Simulation summary

Q: What does DFT-PBE give for CoMn (R-3m)?
A: The average vF is 3.249 10⁵ m/s.

Task: estimate the DFT-PBEsol result for Mg2 Pd1 Zn1 (#123) (+1% uniaxial strain along [001], other dimensions held) (remark: doubtful).
Answer: average vF 9.464 10⁵ m/s

Q: What does LAK give for L12 AuAg₃ (remark: doubtful)?
A: The average vF is 11.48 10⁵ m/s.

Task: estimate the DFT-PBEsol result for SiGe (P63/mmc).
Answer: average vF 11.72 10⁵ m/s and energy per atom referenced to the Pmna structure 260.3 meV atom⁻¹

Q: What does DFT (LDA) give for Cl2 Cu1 (#123)?
A: The average vF is 4.062 10⁵ m/s.

Q: What does r²SCAN+D3(BJ)-ATM give for CuScPCl (R3m) (on the lattice of CuScAsCl)?
A: The average vF is 2.658 10⁵ m/s, the spin polarization P close to the Fermi level is 66.60 % and the maximum local spin moment is 0.180 μB.

Q: What does DFT-PBE give for B2 AuZn (Pm-3m) (remark: doubtful)?
A: The average vF is 14.89 10⁵ m/s.

Task: estimate the DFT-PBEsol result for TiNbRu2 (Fm-3m).
Answer: average vF 3.245 10⁵ m/s

Task: estimate the DFT-PBEsol result for Hf1 N1 (#194) (remark: doubtful).
Answer: average vF 4.905 10⁵ m/s

Q: What does DFT-PBEsol give for Cu2 Ni1 (#139)?
A: The average vF is 4.581 10⁵ m/s.

Q: What does DFT (LDA) give for Ag (#225)?
A: The average vF is 14.65 10⁵ m/s, the Hill shear modulus is 37.90 GPa, the Hill Young's modulus EH is 103.8 GPa, the second-order elastic constant C11 is 155.9 GPa, the second-order elastic constant C12 is 120.5 GPa and the second-order elastic constant C44 is 62.76 GPa.
In the lab, it shows a shear modulus of 27 GPa (isotropic), a Young's modulus of 82.7 GPa (isotropic), a C11 of 124 GPa (A1, single crystal, 298 K, adiabatic), a C12 of 93.4 GPa (fcc, 298 K) and a C44 of 46 GPa (cubic, single crystal, 298 K).

Task: estimate the DFT (r2SCAN) result for Ag1 Mo1 (#221) (remark: doubtful).
Answer: average vF 4.220 10⁵ m/s

Q: What does RPBE give for CoFe (Pm-3m) (+3% uniaxial strain along [111], other dimensions held) (remark: doubtful)?
A: The average vF is 3.901 10⁵ m/s.

Task: estimate the DFT-PBE result for Cu1 In1 S2 (#166).
Answer: average vF 3.619 10⁵ m/s

Task: estimate the LDA (VWN) result for S2 Ti1 (#164) (+2.4% biaxial strain in the (0001) plane).
Answer: average vF 2.979 10⁵ m/s

Q: What does DFT-PBE give for B1 N1 Ni1 P1 (#187) (remark: doubtful)?
A: The average vF is 2.818 10⁵ m/s.

Task: estimate the DFT-PBE result for Fe2 Pd1 Pt1 (#47) (remark: doubtful).
Answer: average vF 4.156 10⁵ m/s

Q: What does TPSS give for ordered Hf₀.₅Zr₀.₅N (#187) (+1.6% biaxial strain in the (0001) plane) (remark: doubtful)?
A: The average vF is 4.807 10⁵ m/s.

Q: What does DFT-PBEsol give for L11 NiCu?
A: The average vF is 3.541 10⁵ m/s, the orientationally averaged unscreened plasma frequency is 5.435 eV, the in-plane Drude plasma frequency is 5.799 eV, the c-axis Drude plasma frequency is 4.623 eV and the product of resistivity and electron mean free path along the c direction is 11.06 10⁻¹⁶ Ω m².

Task: estimate the DFT (r2SCAN) result for InBSb2 (Cm) (remark: doubtful).
Answer: average vF 6.828 10⁵ m/s

Task: estimate the vdW-DF2 result for Cu1 Pt1 (#123) (at 6 GPa).
Answer: average vF 4.325 10⁵ m/s

Q: What does DFT (LDA) give for Ag1 O1 Sc1 Se1 (#25) (on the lattice of AgAlOSe)?
A: The average vF is 7.493 10⁵ m/s.

Task: estimate the MS2 result for SnCdSe2 (P4/mmm) (+2.4% uniaxial strain along [001], other dimensions held) (remark: doubtful).
Answer: average vF 6.728 10⁵ m/s

Q: What does RPBE+D3 give for hexagonal close-packed Mg (at 2 GPa) (remark: doubtful)?
A: The average vF is 9.016 10⁵ m/s.

Q: What does DFT (r2SCAN) give for Cu1 In1 (#123) (remark: doubtful)?
A: The average vF is 11.12 10⁵ m/s.

Task: estimate the rSCAN result for C1 Pb1 Si1 Sn1 (#25) (remark: doubtful).
Answer: average vF 7.937 10⁵ m/s

Task: estimate the r²SCAN+SOC result for L12 LaPb3 (Pm-3m) (+2% biaxial strain in the (001) plane) (remark: doubtful).
Answer: average vF 4.331 10⁵ m/s

Task: estimate the DFT-PBEsol result for In3 La1 (#221) (remark: doubtful).
Answer: average vF 5.822 10⁵ m/s

Q: What does DFT (LDA) give for Sn2 Sr1 (#191) (remark: doubtful)?
A: The average vF is 7.175 10⁵ m/s.

Task: estimate the WC result for L12 NiAu₃.
Answer: average vF 4.478 10⁵ m/s

Q: What does DFT-PBEsol give for WMo3 (P4/mmm) (remark: doubtful)?
A: The average vF is 6.025 10⁵ m/s.

Q: What does DFT-PBEsol give for Hf2 O1 Si1 (#166)?
A: The average vF is 3.692 10⁵ m/s.